Simulation summary

Hf3Ge3N8 (No. 166) (+3% equibiaxial strain in (11-20)) was studied in r2SCAN (remark: without LO-TO splitting), where its highest optical phonon frequency at Γ equals 829 cm⁻¹.